Simulation summary

Formula & Symmetry & Functional & Density of electronic states g(E) within roughly 0.2 eV on either side of the Fermi level [states/eV per atom] & Mean Fermi speed [10⁵ m/s] \\
\hline
Ag2Cu & #139 & TM & 0.283 & 10.46 \\